First-principles data

At the DFT (r2SCAN) level, Co2YGe2 (I4/mmm, No. 139) shows a density of states within about 0.2 eV of the Fermi level of 0.517 states/eV per atom.

According to DFT (LDA), Co6IrPt (P4/mmm) has a density of states within about 0.2 eV of the Fermi level of 1.615 states/eV per atom, a spin polarisation near the Fermi level of -26.16 % and a largest spin moment on one atom of 1.700 μB.

According to TPSS, AuTa3 (Cmmm, No. 65) (pressurized to 8 GPa) has a density of states within about 0.2 eV of the Fermi level of 0.753 states/eV per atom and a mean Fermi velocity of 4.163 10⁵ m/s.

At the DFT (PBEsol) level, β-dichromium nitride (P-31m, No. 162) (under uniaxial strain of -0.8% in the [0001] direction) shows a density of states within about 0.2 eV of the Fermi level of 1.015 states/eV per atom, an energy relative to the unstrained cell of 0.469 meV/atom and a uniaxial stress, positive in tension of -2.052 GPa.